With r²SCAN, we obtain for Hf diffusing by the vacancy mechanism in Ta2AlC (tantalum aluminum carbide) (P6_3/mmc) (starting from Hf on Al's site and a vacancy of Al, whose lowest pair has Hf moved to Ta's site) a transition-state hafnium magnetic moment of 0 Bohr magnetons, a V_rel (saddle point) of 7.0 Å3, a minimum Hf-Al distance at the transition state of 2.67 Å and a minimum Hf-Ta distance at the transition state of 2.69 Å.